{"formula": "hexagonal La2O3", "case": "vanadium atom occupying a lanthanum lattice site, charge +1, spin 1/2, about Cs symmetry, nucleus: La with 7 O at 2.33 to 2.72 Å, 3.4 Å from the atom with the most spin, mean of 2 alike", "xc": "DD-PBE0 on HSE06 geometries", "remark": "hardly checked against measurements for such a metal; the isotropic part lacks core polarization", "isotropic hyperfine constant a_iso of ¹³⁹La [MHz]": 4.94, "axial component T of the ¹³⁹La A-tensor (A∥ = a_iso + 2T) [MHz]": 0.29}